formula, symmetry, method, computed bandgap energy [eV]
BaGa2HfCl8, #10, DFT-HSE06, 3.4